At the PBEsol ΔSCF on r2SCAN+rVV10 geometries level, a surface Zn atom (bonded to 3 O, and to F of the adsorbate; 1.2 Å below the adsorbate-free surface's top heavy atom) beside reacted MoF6 (turned into F6MoO (with O from the slab, on In and Zn)) on am-InGaZnO4 with a surface OH concentration of 6.9 per nm² (coverage 0.86 per nm²) (remark: its lab check passed, but had no case like this; one small patch, and a learned potential made the glass; the surface is metastable, as it has a lower form; its calibration, in a metal, may not carry over; other products may be lower) shows a core-level Zn 2p3/2 binding energy (from the vacuum level of the adsorbate-free surface, calibrated to one measured line) of 1026.79 eV. At the PBEsol ΔSCF on r2SCAN+rVV10 geometries level, a surface Zn atom (bonded to 3 O, and to O of the adsorbate; 1.3 Å below the adsorbate-free surface's top heavy atom) beside intact adsorbed EtOH on hydroxylated wurtzite ZnO(0001) (5.6 bridging OH/nm²) (coverage 0.92 per nm²) (remark: the slab has an unscreened polarization field; the slab's own field lowers the top's lines by roughly 0.2 eV against the substrate's; its calibration, in a metal, may not carry over; at best metastable, as a reacted form is lower; a bond of the surface opens) shows a core-level Zn 2p3/2 binding energy (from the vacuum level of the adsorbate-free surface, calibrated to one measured line) of 1024.48 eV.